Simulation summary

Calculations on L12 MnZn3 (Pm-3m) (on the lattice of TiZn3) with DFT-r2SCAN yield a calculated electronic band gap of 0.00 eV.

Calculations on Bi<sub>2</sub>OTe<sub>2</sub> (P4/nmm) (same cell size and shape as Bi<sub>2</sub>OSe<sub>2</sub>) with HSE06@PBE yield a calculated electronic band gap of 0.62 eV.

Calculations on rutile-type ZrO<sub>2</sub> (P4<sub>2</sub>/mnm) ((001) in-plane biaxial strain of +3.6%) with DFT-PBE yield a calculated electronic band gap of 3.44 eV. Experimentally, unstrained ZrO2 (phase not stated) has a band gap of 5.8 eV (indirect).

Calculations on matlockite-type LaOCl with HSE06@PBE yield a calculated electronic band gap of 6.39 eV.

With PBEsol+D3(BJ), we obtain for Bi3Sb (R3m) (+0.5% biaxial strain in the (0001) plane) a calculated electronic band gap of 0.00 eV.

Calculations on BiVTe<sub>4</sub> (P2/m) ((001) in-plane biaxial strain of -1.2%) with DFT-PBE yield a calculated electronic band gap of 0.00 eV.

With GW (G₀W₀@PBEsol), we obtain for half-Heusler TiPtGe ((001) in-plane biaxial strain of -0.8%) a calculated electronic band gap of 1.23 eV.

Calculations on Y2GaAlN4 (Imma) (Imma order with 46% unlike pairs) with DFT-HSE06 yield a calculated electronic band gap of 1.84 eV.

With DFT-PBE, we obtain for MgHg<sub>3</sub>Ge<sub>2</sub>Se<sub>8</sub> (C2) a calculated electronic band gap of 0.56 eV.

With TPSS, we obtain for MoRe (P3m1) (under an applied pressure of 8 GPa) a calculated electronic band gap of 0.00 eV. Measurements on MoRe (phase not stated) at ambient pressure find a band gap of 0 eV (a metal, no gap).

Calculations on Al<sub>3</sub>P<sub>2</sub>As (P3m1) with B3LYP yield a calculated electronic band gap of 2.82 eV.

Calculations on AgSn2 (P6/mmm) (at 2 GPa) with DFT-r2SCAN yield a calculated electronic band gap of 0.00 eV.

With DFT-PBE, we obtain for ScBN2 (R3m) a calculated electronic band gap of 2.53 eV.

Calculations on GaAl2AsSb2 (Imm2) (at 3 GPa) with DFT-r2SCAN yield a calculated electronic band gap of 0.88 eV.

Calculations on Sr2CaF6 (Immm) with r2SCAN0 yield a calculated electronic band gap of 10.27 eV.

Calculations on 4H-SiC (+1% (0001) biaxial strain, out-of-plane dimension fixed) with GW (G₀W₀@PBE) yield a calculated electronic band gap of 3.06 eV. In experiments on unstrained SiC (4H, P63mc), the band gap is 3.1 eV (298 K).

Calculations on HgSe<sub>2</sub> (Pa-3) (same cell size and shape as HgS<sub>2</sub>) with DFT-PBEsol yield a calculated electronic band gap of 0.00 eV.

With DFT-r2SCAN, we obtain for Ti<sub>2</sub>TaMo<sub>3</sub> (Cmmm) a calculated electronic band gap of 0.00 eV.

With HSE06@PBE, we obtain for CdRbF3 (Pm-3m) (fixed CsCdF3 cell) a calculated electronic band gap of 5.04 eV.

With r2SCAN+D3(BJ), we obtain for SnSiS<sub>4</sub> (P3m1) a calculated electronic band gap of 1.20 eV.

Calculations on ZrGe<sub>3</sub>O<sub>8</sub> (C222) ((100) in-plane biaxial strain of -2%) with HSE06@PBE yield a calculated electronic band gap of 4.40 eV.

With DFT (LDA), we obtain for Ni3Ag3Sn2 (Pm) (+3% biaxial strain in the (001) plane, other dimensions held) a calculated electronic band gap of 0.00 eV.

With PBE0@PBE, we obtain for Si<sub>2</sub>CGe (I-42d) ((001) in-plane biaxial strain of +2%) a calculated electronic band gap of 1.42 eV.

With rev-vdW-DF2, we obtain for In<sub>3</sub>GaAl<sub>2</sub>N<sub>6</sub> (P3m1) (+0.75% uniaxial strain parallel to [1-100]) a calculated electronic band gap of 0.36 eV.